DFT results

At the DFT (r2SCAN) level, V_Sc× in Ga₆ScLa (space group P4/mmm, no. 123) (32-atom cell, μi = μi(pure element)) shows a defect formation energy of 2.6 eV.
According to HSE12s, V_Cu× (12-fold site) in CuAg₂ (space group P-3m1, no. 164) (simulation box of 36 atoms) has a density of states within about 0.4 eV of the Fermi level of 0.230 states/eV per atom.
According to HISS, the (010) surface plane of Zr₂MnIn₂S₆ (space group C2/m, no. 12) (film 5.4 angstroms in thickness) (remark: not the ground state) has a largest spin moment on one atom of 4.242 μB.
At the DFT (r2SCAN) level, Ag₂CaSiS₄ (space group I222, no. 23) shows a mean electron mass of 0.29 electron masses.
According to hybrid DFT (HSE06), the (001) surface plane of CoY₃ (space group Pnma, no. 62) (film 6.2 angstroms in thickness) has a work function of 3.2 eV.
According to DFT-PBEsol, SrTeH₂F₄ (space group P-1, no. 2) has a density of 2.799 g/cm³, a mean distance to the nearest neighbour of 2.088 Å, a lattice constant a of 6.251 Å, a lattice constant b of 6.254 Å, a lattice constant c of 6.257 Å and a mean distance from H to its nearest neighbour of 2.005 Å.
At the DFT-PBEsol level, the (110) surface plane of Fe₄TaHf₅ (space group P4/mmm, no. 123) (film 8.8 angstroms in thickness) shows a computed band gap of 0.0 eV.
At the BLYP level, Al₃Ni₂CoZr₂Hf (space group Amm2, no. 38) shows a density of states within about 0.4 eV of the Fermi level of 0.749 states/eV per atom and an energy of mixing from Zr3CoNi2Al3 and Hf3CoNi2Al3 in the P-62m structure of -0.028 meV/atom.
At the DFT-PBEsol level, Ga_Pd in PdTa (space group P4/nmm, no. 129) (substitution level 1/16) shows a density of states within about 0.4 eV of the Fermi level of 0.676 states/eV per atom.
At the DFT-PBEsol level, Ru_Al in NbAlSr₂O₆ (space group Fm-3m, no. 225) (substitution level 1/4) shows a substitution energy of 6.1 eV.
At the DFT (r2SCAN) level, the (11-20) surface plane of TlYSeTe (space group P-6m2, no. 187) (film 6.3 angstroms in thickness) shows a surface energy of 0.6 J/m².
At the LAK level, the (11-20) surface plane of Pb₃Mg₂S₄Se (space group R-3m, no. 166) (film 6.0 angstroms in thickness) shows an ionization potential of 4.8 eV.
According to DFT-PBEsol, Pt₈Fe₂Mn (space group C2/m, no. 12) has a lowest optical phonon at the zone centre (negative if imaginary) of 76.30 cm⁻¹.
At the r2SCAN+SOC level, In_Ti× in InPdTi (space group P6₃/mmc, no. 194) (36-atom cell, μi = μi(pure element)) (remark: doubtful: it includes the strain energy of another functional's geometry) shows a defect formation energy of 0.8 eV.
At the hybrid DFT (HSE06) level, the (001) surface plane of Sc₅Sb₄Te (space group I4/m, no. 87) (film 8.7 angstroms in thickness) (remark: doubtful: it includes the strain energy of another functional's geometry) shows a surface energy of 0.5 J/m².
At the SG4 level, V_Ni× (site 3 of 3) in Ni₇Ta (space group P-6m2, no. 187) (24-atom supercell, Ta-rich conditions) (remark: doubtful: it includes the strain energy of another functional's geometry) shows a defect formation energy of 1.7 eV.
At the MACE-MPA-0 (machine-learned potential) level, the (11-20) surface plane of AlWV (space group P3m1, no. 156) (film 4.3 angstroms in thickness) shows a surface energy of 2.3 J/m².
According to hybrid DFT (HSE06), SnPb₄S₃Se₂ (space group Cm, no. 8) has a shortest distance between two atoms of 2.682 Å.
At the DFT (r2SCAN) level, a 2D form of ordered MoSe₁.₆Te₀.₄ shows a lattice constant a of 3.366 Å, a lattice constant b of 29.09 Å and a height between the outermost atoms of 3.837 Å.
According to DFT-PBEsol, a (100) film of AgZnVO4 (about 8 Å thick, with Se for the outermost O) has an electron affinity of 4.2 eV.
According to r2SCAN+rVV10, a neutral Ta interstitial in Ta2Mo2Se5Te3 (space group P3m1) (36-atom cell, from the pure elements) (remark: doubtful: the cells may differ in a second way, such as a distortion that only some of them made, so their differences needn't come from the stated change) has a defect formation energy of 1.7 eV.
According to GAM, AcScO3 (space group R-3c) has a computed widest gap near the Fermi level of 4.014 eV and a computed gap between filled and empty levels of 4.014 eV.
At the hybrid DFT (HSE06) level, the (010) surface plane of AlScGe (space group Cmcm, no. 63) (film 4.9 angstroms in thickness) shows a density of states within about 0.2 eV of the Fermi level of 0.212 states/eV per atom.
According to PBEsol+DMFT, Ti2GaN (space group P63/mmc) has a largest lasting moment of a d shell in the paramagnet of 0.102 μB and a largest instantaneous moment of a d shell of 1.548 μB.